{"formula": "AlGeMn2", "sg": "I4mm", "xc": "DFT (r2SCAN)", "formation enthalpy [eV atom⁻¹]": -0.1}
{"formula": "AlNZr2 MAX phase", "xc": "DFT-PBEsol", "formation enthalpy [eV atom⁻¹]": -1.2}